TlSbP₂Se₆ in No. 4, H in an interstitial position | r2SCAN+rVV10 with HSE06 band edges (remark: further charges may be stable) | transition level (+1/−1) above E_v 1.00 eV | transition level (+1/−1) below E_c 1.08 eV
MoW₂Se₂S₄ in No. 187, Se-site F | r2SCAN+rVV10 with HSE06 band edges | donor level (+1/0) above E_v 1.05 eV | donor level (+1/0) below E_c 0.43 eV